compound	case	functional	remark	scatter (1σ) of the core-level O 1s binding-energy shift (over 66 sites) [eV]
non-crystalline InGaZnO4	O atom (of those within 4 Å) whose 1s level changes most at an O vacancy holding one H (charge -1; with two electrons trapped on metals)	r2SCAN ΔSCF	not checked against measurements; a learned potential made the glass; most sites may ionize in a larger cell; some sites aren't minima in HSE06; some sites include a lasting rearrangement of the glass; most sites are probably less stable than at charge +1	0.46